Computed values

| compound | case | functional | mean nearest-neighbour distance [Å] | z_max − z_min of the atomic positions [Å] | length of lattice vector a [Å] | average distance from the In site to its 3 nearest neighbors [Å] |
|---|---|---|---|---|---|---|
| indium oxide (In2O) | two-dimensional crystal | DFT-r2SCAN | 2.419 | 3.144 | 3.185 | 2.419 |